Calculated properties

[LDA] KNi2Se2 (space group I4/mmm, tetragonal), neutral potassium-site vacancy (VK), vs. pure elements, 25 atoms/cell (remark: doubtful: it includes the strain energy of another functional's geometry): defect formation energy = 2.02 eV
[PET-OMat-S (machine-learned potential)] InGa4P4Sb (space group Cm, monoclinic), neutral antisite indium on the gallium sublattice (InGa) (site 2 of 4), vs. pure elements, 30 atoms/cell: defect formation energy = 0.28 eV
[PBE] WMoGe2Si2 (space group Amm2, orthorhombic), neutral antisite tungsten on the molybdenum sublattice (WMo), vs. pure elements, 36 atoms/cell: defect formation energy = 0.56 eV
[MACE-MPA-0+D3(BJ) (machine-learned potential)] HfZr2TiO8 (space group I-42m, tetragonal), neutral native hafnium interstitial (Hf_i), vs. pure elements, 24 atoms/cell: defect formation energy = 1.81 eV